formula & functional & remark & result \\
\hline
monoclinic SrNb$_{2}$O$_{6}$(101)/hexagonal MoSe$_{2}$(0001) & r2SCAN+rVV10 & - & work of separation W$_{sep}$ 0.291 J m⁻²; shortest nearest-neighbor distance across the interface 2.89 Å; interface dipole 0.340 eV \\
cubic ThSe(100)/cubic LaSe(100) & r2SCAN+rVV10 & - & work of separation W$_{sep}$ 1.57 J m⁻²; shortest nearest-neighbor distance across the interface 2.97 Å; Φ(ThSe) − Φ(LaSe) 0.321 eV \\
orthorhombic BaAg$_{2}$(011)/orthorhombic LaGaO$_{3}$(100) & r2SCAN+rVV10 & this method failed a lab check: work of separation & work of separation W$_{sep}$ 1.18 J m⁻² \\
hexagonal Ru$_{2}$B$_{3}$(10$\bar{1}$1)/cubic InTe(100) & r2SCAN+rVV10 & - & work of separation W$_{sep}$ 1.82 J m⁻²; shortest nearest-neighbor distance across the interface 2.38 Å; Φ(Ru$_{2}$B$_{3}$) − Φ(InTe) 0.483 eV \\